InAl<sub>2</sub>GaAsSb<sub>3</sub> (Pm) by revPBE0 -> calculated bandgap energy 1.52 eV
Sr<sub>2</sub>CuS<sub>3</sub> (Immm) by HSE12 -> calculated bandgap energy 0.00 eV